We ran DFT-PBEsol on the (100) surface of CuIrS2 (C2/m) (5.8 Å film) (remark: doubtful: the cells may differ in a second way, such as a distortion that only some of them made, so their differences needn't come from the stated change) and found that its surface energy per unit area is 0.91 J/m2.
When Hg substituting for Ga in Mn3GaC (R-3m) (1 in 7) is calculated with r2SCAN+rVV10, the density of electronic states g(E) within roughly 0.4 eV on either side of the Fermi level is 0.458 states/eV per atom, the spin polarization near E<sub>F</sub> is -30.16 %, the total spin magnetic moment of the cell is 68.56 Bohr magnetons and the maximum atom-resolved spin moment is 3.179 Bohr magnetons.
When a BeRbI<sub>3</sub>(001) slab (C2/m) (18.0 Å film) is calculated with DFT-PBEsol, the valence band maximum below the vacuum level is 5.67 eV.
We ran SG4 on gold replacing silver (AuAg) in Ag<sub>2</sub>Pt<sub>7</sub>La<sub>3</sub> (C2/m) (1 in 6) and found that its density of electronic states g(E) within roughly 0.4 eV on either side of the Fermi level is 0.574 states/eV per atom.
When the (10-10) surface of Ti6SnSb2 (P-62m) (18.6 Å film) is calculated with r2SCAN+SOC (remark: doubtful: it includes the strain energy of another functional's geometry), the surface energy per unit area is 1.63 J/m2.
When a ZnIr<sub>2</sub>V(110) slab (P4/mmm) (7.9 Å film) is calculated with rev-vdW-DF2, the WF is 5.21 eV.
When GeSiCSn (Pmm2) is calculated with DFT-r2SCAN, the density of electronic states g(E) within roughly 0.4 eV on either side of the Fermi level is 0.134 states/eV per atom.
When the (010) surface of Cd5SSe2Te2 (Cm) (4.4 Å film) is calculated with mBEEF (remark: doubtful: it includes the strain energy of another functional's geometry), the surface energy per unit area is 0.21 J/m2.
When VNbLu<sub>2</sub>O<sub>8</sub> (C2) is calculated with CHGNet 0.3.0+D3(BJ) (machine-learned potential), the bulk modulus is 150 GPa.
When cadmium replacing thallium (CdTl) in cubic perovskite TlMgF<sub>3</sub> (1 in 8) is calculated with OFR2, the total spin magnetic moment of the cell is 0.999 Bohr magnetons and the maximum atom-resolved spin moment is 0.405 Bohr magnetons.
When a neutral Nb vacancy (10-fold site) in Nb4Sn3 (I4/mmm) (35-atom cell, Nb-rich) is calculated with DFT-HSE06 (remark: doubtful: it includes the strain energy of another functional's geometry), the ΔE<sub>f</sub> is 2.23 eV.
We ran DFT-PBEsol on a W<sub>3</sub>V<sub>3</sub>Ge<sub>2</sub>(10-10) slab (R32) (9.8 Å film) and found that its calculated bandgap is 0.00 eV.
We ran DFT-PBEsol on a Pt<sub>2</sub>Fe(001) slab (I4<sub>1</sub>/amd) (11.5 Å film) and found that its density of electronic states g(E) within roughly 0.2 eV on either side of the Fermi level is 0.918 states/eV per atom and its maximum atom-resolved spin moment is 3.321 Bohr magnetons.
We ran CHGNet 0.3.0 (machine-learned potential) on ordered SnS<sub>0.2</sub>Se<sub>0.8</sub> (I4/mmm) and found that its cell volume per atom is 27.3 Å³ per atom.
We ran DFT-HSE06 on a Ti<sub>6</sub>CN<sub>2</sub>(001) slab (P4<sub>2</sub>/mnm) (9.1 Å film) and found that its WF is 2.97 eV.
When a neutral tantalum vacancy (VTa) (site 1 of 2) in NbTa<sub>2</sub>HfC<sub>4</sub> (Pmm2) (32-atom cell, from the pure elements) is calculated with vdW-DF2 (remark: doubtful: it includes the strain energy of another functional's geometry), the ΔE<sub>f</sub> is 3.34 eV.
When a Zr<sub>6</sub>NO<sub>2</sub>(001) slab (Pnnm) (14.6 Å film) is calculated with DFT-r2SCAN, the WF is 2.92 eV.
We ran MS1 on an Ag<sub>4</sub>Au<sub>5</sub>Ge(101) slab (P4/mmm) (11.4 Å film) (remark: doubtful: it includes the strain energy of another functional's geometry) and found that its surface energy per unit area is 0.93 J/m2.
When an ordered Cs<sub>0.75</sub>Na<sub>0.25</sub>Te(010) slab (Immm) (9.7 Å film) is calculated with DFT-HSE06, the calculated bandgap is 0.00 eV.
When a neutral selenium-on-phosphorus antisite (SeP) in La<sub>8</sub>P<sub>3</sub>Se<sub>5</sub> (R-3m) (32-atom cell, from the pure elements) is calculated with DFT-PBEsol, the ΔE<sub>f</sub> is -0.69 eV.
We ran PET-OMat-S (machine-learned potential) on bismuth replacing platinum (BiPt) in PtTl<sub>2</sub>Cl<sub>4</sub>Br<sub>2</sub> (I4/mmm) (1 in 4) and found that its substitution energy is -0.89 eV.
When BaGeN2 (I-42d) is calculated with MACE-MPA-0 (machine-learned potential), the cell volume per atom is 16.0 Å³ per atom.
When an AlFe<sub>2</sub>Mo(110) slab (Fm-3m) (4.1 Å film) is calculated with DFT-r2SCAN (remark: not the ground state; doubtful: it includes the strain energy of another functional's geometry), the surface energy per unit area is 2.33 J/m2.
We ran PET-MAD-S 1.6 (machine-learned potential) on the (010) surface of AgInSeTe (Cc) (13.3 Å film) and found that its surface energy per unit area is 0.29 J/m2.